Simulation summary

Task: estimate the DFT (PBEsol) result for Ga$_{2}$Se$_{2}$Te monolayer, α-In$_{2}$Se$_{3}$ structure, selenium-gallium-tellurium-gallium-selenium from the bottom (in a form with both metals fourfold, on the polar form's lattice) (remark: not checked against measurements; rough, as the gap is nearly or fully closed; the gap closes away from the polar form, so it's sensitive to the k-mesh; the polar form is unstable).
Answer: energy relative to the polar form -53.33 meV per 5-atom cell

Task: estimate the PBEsol ΔSCF on r2SCAN+rVV10 geometries result for a C atom (bonded to 3 H and C; one of 2 alike) of intact adsorbed acetylacetone (enol) on clean GaN(10$\bar{1}$0) surface (surface coverage 1.01 nm⁻²) (remark: not checked against measurements; at best metastable, as a reacted form is lower).
Answer: core-level C 1s binding-energy shift (relative to C bonded to 3 H and C in gaseous Hacac, a mean over 2 such atoms) -1.49 eV

Task: estimate the HSE06 on r2SCAN+rVV10 geometries result for monolayer GaSe-type InS on a polar monolayer of α-In2Se3-type Ga2Se3 (1×1 on 1×1 cells, the polar layer strained to fit, the polar layer's dipole towards GaSe-type InS, which lies on its fourfold side) (remark: not checked against measurements).
Answer: computed band gap 1.26 eV

Task: estimate the r2SCAN+rVV10 result for the etch step (*Si)(*SiF)SiF2 + F2(g) → (*SiF)SiF3 + *SiF (F2 breaking the Si-Si back bond; once the site has reacted with 1 F2) on Si(110), with one F on each top Si atom (1.25 nm² cell).
Answer: change in the cell's outward dipole (after the step, with any gaseous product gone, from the surface before the step) -0.10 e Å

Task: estimate the rev-vdW-DF2 result for an ordered monolayer of the phosphonic acid C10H6F17O3P (R-PO(OH)2 → RPO3H* + H*, R = 1H,1H,2H,2H-perfluorodecyl, H* on a surface anion) on bare rutile GeO2(110) (2.8 molecules per nm², 1 per cell) (remark: sensitive to the slab's thickness).
Answer: number of gauche bonds in the tails 0 per cell, mean number of bonds to the surface 2 per molecule and mean bond length from the molecule's O to the surface's Ge 1.98 Å

Task: estimate the r2SCAN with semicore states result for an O atom (bonded to 1 In and 2 Zn at 1.90 to 2.09 Å) in amorphous oxide with a metal composition of In:Ga:Zn = 5:1:6 (pristine, quenched model 6) (remark: such values missed their lab check; a learned potential made the glass).
Answer: quadrupole coupling C_Q of ¹⁷O -3.17 MHz

Q: What does B3LYP-D4/C-PCM give for Si(NH$_{2}$)$_{2}$(OH)-NH$_{2}$ + H$_{3}$O⁺ (aq), TS3 of acid hydrolysis of Si-N, silicon nitride cluster model (3 further explicit waters, etchant at 1 mol/L, associative path; at this point: 2 H transfers)?
A: The Si-N distance (bond to the leaving group) is 2.032 Å and the magnitude of the imaginary frequency is 765 cm-1.

Task: estimate the r2SCAN+rVV10 result for defective BaZrO$_{3}$ in the perovskite structure with 1 Ba vacancy and 1 Zr-site W per 8 f.u. (most favorable arrangement found, cell and ions relaxed, space group R3m, referred to pseudo-cubic axes a ≤ b ≤ c) (remark: not checked against measurements; includes local shifts around the defects).
Answer: mean polar displacement of Zr along a 0.034 Å, mean polar displacement of Zr along b 0.034 Å, mean polar displacement of Zr along c 0.034 Å and ionic polarization from formal charges 8.2 μC/cm²

Q: What does a mean-field microkinetic model on r2SCAN+rVV10//rev-vdW-DF2 (worse than guessing on published processes) give for a thermal ALD process for MoSi$_{2}$ with a MoI$_{4}$ dose, then a SiH$_{2}$I$_{2}$ dose, on Mo/Si-terminated tetragonal MoSi$_{2}$(110) (doses: 10 Pa for 2 s then 100 Pa for 10 s, with 5 s purges) (remark: this model missed its lab check; growth from the precursor alone may be false; some by-products' volatility is assumed; self-limited growth)?
A: The net Mo growth per cycle (400 °C) is 0.24 atoms/nm² and the net Si growth per cycle (400 °C) is 0.48 atoms/nm².

Q: What does DD-PBE0 on HSE06 geometries give for a Ni$_\text{Ti}$ center in rutile TiO$_{2}$ (charge +1, spin 1/2, about C1 symmetry, nucleus: Ti with 6 O at 1.80 to 2.19 Å, 2.19 Å from the atom with the most spin) (remark: hardly checked against measurements for such a metal; this charge is never the stable one; the ground state is unsure)?
A: The isotropic ⁴⁷Ti hyperfine coupling a is 2.29 MHz and the axial ⁴⁷Ti hyperfine coupling b (A∥ = a + 2b) is 0.12 MHz.

Q: What does DD-PBE0 on HSE06 geometries give for the Hf$_\text{In}$-Mg$_\text{In}$ complex in cubic In$_{2}$O$_{3}$ (charge +1, spin 1/2, on the In site with 6 O at a mean 2.18 Å and the In site with 6 O at a mean 2.19 Å, about C1 symmetry, nucleus: Hf with 6 O at 2.04 to 2.18 Å, part of the defect, 4.98 Å from the atom with the most spin)?
A: The net spin on the atom (in its Voronoi cell) is 0.000 electrons.

Q: What does B3LYP-D4/C-PCM give for the second intermediate in the aqueous cleavage of the Ti-O bond of Ti(OH)3-OSi(OH)3 (a cluster model of a silicate of Ti) by H2O2 (keeping its O-O bond) (3 further explicit waters, etchant at 1 mol/L, a path on which the metal first binds the new group; at this point: with the bond whole and a new group other than water on the metal)?
A: The Ti-O distance (bond to the leaving group) is 1.869 Å.

Q: What does PBEsol (partly with r2SCAN force constants) + T-matrix and Boltzmann transport give for a Mo$_\text{In}$ center in cubic InAs (space group #216) (defect charge +1, spin moment 2 μ$_{B}$, concentration 1·10²⁰ cm⁻³, neglecting scattering by free electrons and holes) (remark: the same calculation in r2SCAN missed its lab check on dopants that give free carriers; the defect's scattering is probably a little low; leaves out scattering by the defect's spin or reorientation; the host's gap nearly or wholly closes in this functional)?
A: The lattice thermal conductivity at 300 K (with only the defect's force-constant change) is 14.8 W/(m K).

Q: What does r2SCAN+rVV10 give for one triplet O2 molecule in non-crystalline TiSi$_{2}$O$_{6}$ (energetically preferred site in one glass model, centered 3.11 Å from the nearest atom of the unperturbed network, closest approach O–O at 3.11 Å, guest at rest) (remark: a learned potential made the glass; the search can miss sites where the gas takes an electron or reacts)?
A: The harmonic wavenumber of the guest with the glass held still (highest mode) is 1630 cm-1, the harmonic wavenumber of the guest with the glass held still (2nd highest mode) is 100 cm-1, the harmonic wavenumber of the guest with the glass held still (3rd highest mode) is 90 cm-1, the harmonic wavenumber of the guest with the glass held still (4th highest mode) is 80 cm-1, the harmonic wavenumber of the guest with the glass held still (5th highest mode) is 50 cm-1 and the harmonic wavenumber of the guest with the glass held still (6th highest mode) is 40 cm-1.

Q: What does rev-vdW-DF2 give for penetration of atomic nitrogen into the silicon-terminated (112) surface of tetragonal-phase WSi$_{2}$ (initial state: most stable surface site, final state: most stable subsurface site down to 2.15 Å, moving atom: the most weakly adsorbed of 4 N per cell (4.8 nm⁻²), others remain adsorbed) (remark: not checked against measurements; the saddle leads to a state with a displaced host atom)?
A: The overall barrier (without zero-point energy) is 1.85 eV, the zero-point correction to the barrier is -0.02 eV and the rate prefactor (300 °C) is 7.1e+12 s⁻¹.

Task: estimate the optB88-vdW//rev-vdW-DF2 result for HI on Si/Ti-terminated Ti$_{5}$Si$_{3}$(0001) (remark: the same calculation in rev-vdW-DF2 missed its lab check on binding energies; the program warned about an electronic state; some starts fell apart, so it may be short-lived).
Answer: harmonic free energy of adsorption at 10 Pa (200 °C) 0.25 eV, harmonic free energy of adsorption at 10 Pa (300 °C) 0.47 eV and harmonic free energy of adsorption at 10 Pa (400 °C) 0.69 eV

Task: estimate the PBE0-D3(BJ)/SMD//B3LYP-D4 result for the aqueous cleavage of the Zn-O bond of Zn(OH)(H2O)2-OZn(OH)(H2O)2 (a cluster model of an oxide of In, Ga, Zn or Sn, such as IGZO or ITO) by HO2⁻ (keeping its O-O bond) (with 3 extra explicit water molecules and 1 M etchant, route where the new group first attaches to the metal) (remark: this method missed its lab check; the metal has fewer neighbors than in many solids, so may react far more easily than its film; the metal may hold too few waters; ωB97M-V's barriers on metals are below measured ones; forms with a further bridge, which can be much lower, were left out).
Answer: Gibbs energy barrier at 25 °C (largest rise from the reactants or any minimum reached first) 32.5 kJ/mol and log10 of the Eyring rate per bond in s⁻¹ (25 °C, 1 mol/L of etchant) 7.1

Q: What does DFT (PBEsol) give for the band of the symmetric C-H stretch of CH3 bonded to Si (one mode per cell) at the reacting site after the step SiH3CH3(g) → SiH2CH3* + H* (at the two atoms of one dimer (bare Ge and bare Ge)) on clean Ge(001)-2×1 (2.6 nm² cell) (remark: the product may have lower forms)?
A: The harmonic wavenumber is 2949 cm-1.

Task: estimate the HISS result for a complex of hydrogen with silicon-site phosphorus close to where HfO$_{2}$ meets (001)-oriented Si (0.4 Å deep in Si, interface 1, top HfO$_{2}$/Si(001) interface) (remark: one site in one model; includes a wider rearrangement of the stack; not checked against measurements).
Answer: binding energy (positive if bound) relative to a free H atom (Fermi level at mid-gap of Si) 1.66 eV and binding energy (positive if bound) relative to a free H atom (Fermi level at the CBM of Si) 2.99 eV

Task: estimate the DD-PBE0 on r2SCAN geometries result for interstitial Ni in OH-containing a-SiO$_{2}$ at one OH group per six Si (total cell charge 0, mean over cells of the lowest-energy site) (remark: not checked against measurements; the glass is a bond-switching model; the glass settled further in some cells).
Answer: solution energy (against a free Ni atom) -1.69 eV

Task: estimate the transition-state theory on r2SCAN+rVV10 with RPBE's prefactor result for a single Sb adatom at an A step (with a square microfacet) of Co(0001) (remark: this method missed its lab check on barriers).
Answer: rate per path of hopping along the step's foot (25 °C) 4.5e+06 s⁻¹, rate per path of hopping along the step's foot (100 °C) 6.3e+07 s⁻¹, rate per path of hopping along the step's foot (250 °C) 1.3e+09 s⁻¹ and rate per path of hopping along the step's foot (400 °C) 6.8e+09 s⁻¹

Task: estimate the r2SCAN+rVV10 result for the band of the antisymmetric Hf-O stretch of OH bonded to Hf (mixed with the bend of OH bonded to Hf; one mode per cell) at the reacting site before the step O-Hf(C5H5)(OH)2* + H2O → O-Hf(OH)3* + CpH (earlier: HfCp(NMe2)3 binds at O-H and loses NMe2 as HNMe2, then H2O replaces the grafted group's NMe2 with OH, releasing HNMe2 (twice)) on α-cristobalite SiO$_{2}$(101) slab bearing 4.9 single silanols (≡Si-OH) per square nanometer of surface (slab model with a cell area of 1.6 nm²) (remark: not checked against measurements).
Answer: infrared intensity (per cell, field normal to the surface) 0.1 km/mol

Q: What does rev-vdW-DF2 give for a bilayer of H-WSeTe (Se-W-Te from the bottom) in AbA AcA stacking (sites lettered from the bottom, anions in capitals) (remark: not checked against measurements)?
A: The electrostatic potential step (vacuum above minus below) is 1281.3 mV.

Q: What does RPBE//rev-vdW-DF2 give for the reaction MoI$_{4}$* + SiCl$_{3}$* → MoI$_{3}$* + SiCl$_{3}$I* on the Si-terminated Mo$_{5}$Si$_{3}$(110) surface (remark: this method puts whole depositions too far uphill)?
A: The reaction energy (each species adsorbed separately) is -0.66 eV.